P atom inserted into amorphous Ta50C25N25, relaxed from the largest voids, mean over sites by DFT (r2SCAN) (remark: a learned potential made the glass) → atoms-in-molecules (AIM) charge on P in its relaxed site -0.84 e, V_B(P), relaxed site 16.5 Å³, magnetic moment on P at its relaxed site 0 Bohr magnetons, shortest interatomic distance from P after relaxation 2.16 Å
Ni3Si (trinickel silicide) in No. 221, one P atom captured by the Ni monovacancy, P next to 11 Ni and 1 Si, one Si atom moved from its own site to a site of Ni by DFT (r2SCAN) → partial charge on phosphorus from Bader analysis -0.28 e, phosphorus atomic volume V from Bader partitioning 12.3 Å³
TiSi (titanium monosilicide) in No. 62, interstitial phosphorus (P_{i}) diffusion, at the highest saddle for diffusion in three dimensions, P next to 3 Si and 3 Ti, host Ti displaced off the lattice sites by DFT (r2SCAN) → partial charge on phosphorus from Bader analysis -1.67 e, phosphorus atomic volume V from Bader partitioning 18.0 Å³
4H-carborundum in No. 186, substitutional phosphorus on the carbon site adjacent to substitutional scandium on the silicon site, 4H polytype, charge 0, on the C site with 4 Si at 1.89 Å and the Si site with 4 C at 1.88 to 1.89 Å, atom: P with 3 Si at 2.14 Å and 1 Sc at 2.43 Å, part of the defect by DFT (r2SCAN) → net Bader charge on P in the ground state -1.89 e
GaP (gallium monophosphide), substitutional magnesium on the gallium site adjacent to substitutional oxygen on the phosphorus site, charge 0, atom: P with 3 Ga at 2.32 to 2.35 Å and 1 Mg at 2.52 Å, 2.5 Å from the defect by DFT (r2SCAN) → net Bader charge on P in the ground state -1.02 e, shift in the QTAIM atomic charge of P from its value in the defect-free crystal -0.22 e
ZrO2(-111) (monoclinic, clean surface), P atom (bonded to 3 H, and to Zr of the surface) of intact adsorbed PH3, coverage 0.75 per nm² by r²SCAN on r²SCAN+rVV10 geometries → P Bader charge (ground state) 1.43 e, Bader charge of P with the core hole (hole charge included) 0.27 e, screening electrons gained by the adsorbate with the core hole (Bader count, which overstates charge transfer) 0.19
an extra P atom in amorphous Zr41Si11N48, relaxed from the largest voids, mean over sites by DFT (r2SCAN) (remark: a learned potential made the glass) → Bader partial charge of phosphorus at the transition state of the lowest-activation-energy hop -1.24 e, volume enclosed by the zero-flux surfaces around P at the lowest-barrier hop's saddle point 23.7 Å³, magnetic moment of P at the saddle point of the jump with the lowest migration barrier 0 Bohr magnetons, shortest interatomic distance to P at the saddle point of the minimum-barrier jump 2.27 Å